First-principles data

| formula | space group | system | theory | remark | result |
|---|---|---|---|---|---|
| hydroxylated monoclinic ZrO2(001) (bridging OH density 7.5 nm⁻²) | - | band of the O-H stretch of hydrogen-bonded OH bonded to two Zr (the lower in wavenumber of 2 such; one mode per cell) at the reacting site after the step O-H* + MoO2Cl2 → O-MoO2Cl* + HCl, cell area 1.1 nm² | PBEsol | not checked against measurements; the product may have lower forms; rough, from few k-points | in-plane IR intensity per cell (x + y) 2700 km/mol |
| a-InGaZnO (In:Ga:Zn = 3:2:1) | - | Ga atom (bonded to 5 O; to 4 O without the defect; 3.20 Å from the defect) at an O vacancy (charge +2; the missing O was bonded to 2 In, 1 Ga and 1 Zn; nearest metals In at 2.5 Å, Zn at 2.5 Å, In at 2.6 Å, Ga at 3.1 Å and Ga at 3.1 Å) | LAK on r2SCAN geometries | such values missed their lab check; a learned potential made the glass | gallium-71 quadrupolar coupling C_Q -18.6 MHz |
| the gas-phase ion-pair formation e⁻ + Se(OH)(OtBu) → Se(OH)⁻ + OtBu⁺ (rearranged) + e⁻ | - | - | CCSD(T)//ωB97X-D3(BJ) | not checked against measurements | Eth (thermochemical, 0 K) 6.76 eV |
| NiAl (nickel monoaluminide) | Pm-3m | random substitution of aluminum by phosphorus, Al-site fraction 6%, overall site fraction 2.8/100, no phonons, direction-averaged | PBEsol + Kubo-Greenwood | - | residual resistivity ρ0 7.2 uOhm cm; specific residual resistivity of the defects ρ0/c 2.5 μΩ cm per % of sites |